cubic titanium nickel antimonide TiNiSb (F-43m, cubic), lead on the antimony site (PbSb), 1 of 8 replaced / vdW-DF2 / density of states within about 0.4 eV of the Fermi level: 1.463 states/eV per atom
tetragonal Ba2CaMg3 intermetallic (P4/mmm, tetragonal), hafnium on the calcium site (HfCa), 1 of 4 replaced / rMS-RPBEl / density of states within about 0.4 eV of the Fermi level: 0.960 states/eV per atom